YCu2In intermetallic (space group Pmma)
functional: r²SCAN
optical dielectric constant (real part, 633 nm): -3.4
ε_2 at 633 nm: 18

TbMgNi intermetallic (space group Cmcm)
functional: r²SCAN
optical dielectric constant (real part, 633 nm): -9.7
ε_2 at 633 nm: 21

Mg2AlSi (magnesium aluminum silicide) (space group P21/m)
functional: r²SCAN
optical dielectric constant (real part, 633 nm): 3.9
ε_2 at 633 nm: 40

Zr2Pt9Ge (space group P4/mmm)
functional: r²SCAN
optical dielectric constant (real part, 633 nm): 13
ε_2 at 633 nm: 33

ZrCu2Al4 intermetallic (space group P21/m)
functional: r²SCAN
optical dielectric constant (real part, 633 nm): 9.6
ε_2 at 633 nm: 26

Pd3Au2In4 intermetallic (space group C2/m)
functional: r²SCAN
optical dielectric constant (real part, 633 nm): -13
ε_2 at 633 nm: 16

ZrZnIn (space group Cmmm)
functional: r²SCAN
optical dielectric constant (real part, 633 nm): 3.8
ε_2 at 633 nm: 15

Ca3ZnGa intermetallic (space group Cmcm)
functional: r²SCAN
optical dielectric constant (real part, 633 nm): -9.1
ε_2 at 633 nm: 8.6